DFT results

GaMe3 adsorbed on TiN(111), with a full layer of NH in the places of the next N (associative (non-dissociative) adsorption at 1.08 nm⁻²) was studied in r²SCAN+rVV10 (remark: an idealized termination), where its minimum nonbonded Ga(ads)···Ti(surf) distance equals 3.99 Å.